First-principles data

NbPt2Zn(101) surface (P4/mmm), top layer a half-occupied layer of Zn, then Pt by r2SCAN -> surface energy σ 2.1 J/m²
Mn2Ir(131) surface (Cmcm), top layer Mn2Ir, then Mn2Ir by r2SCAN -> surface energy σ 2.0 J/m²
Mg(NO3)2(100) surface (Pa-3), top layer a half-occupied layer of Mg, then O by r2SCAN -> surface energy σ 0.5 J/m²
BaAgP(10-11) surface (P63/mmc), top layer a half-occupied layer of Ba, then Ag by r2SCAN+rVV10 -> surface energy σ 0.9 J/m²
Ba2TiS4(001) surface (P21/m), top layer Ba, then S by r2SCAN+rVV10 -> surface energy σ 0.6 J/m²
Ba2SrZn2Ge2(0001) surface (R-3m), top layer Ba, then ZnGe by r2SCAN+rVV10 -> surface energy σ 0.4 J/m²
Mn2AlC(10-10) surface (P63/mmc), top layer Al (out of Mn2Al), then 2 Mn (out of Mn2Al) and 2 C by r2SCAN -> surface energy σ 1.7 J/m²
Mg2PdGa2(20-1) surface (C2/m), top layer Mg, then MgGa by r2SCAN -> surface energy σ 0.8 J/m²
Zr3AuIn2(103) surface (P4/mmm), top layer Zr3AuIn2, then Zr3AuIn2 by r2SCAN -> surface energy σ 1.4 J/m²
η-Fe5Si3(0001) surface, top layer a half-occupied layer of Fe, then Fe3Si3 by r2SCAN -> surface energy σ 1.8 J/m²
YCuO3(100) surface (Pnma), top layer 2 O, then Y by r2SCAN -> surface energy σ 1.2 J/m²
LiNbF6 (R-3), (10-14) surface, ending in half a plane of F over half a plane of F and LiNbF2 by r2SCAN -> surface energy σ 0.2 J/m²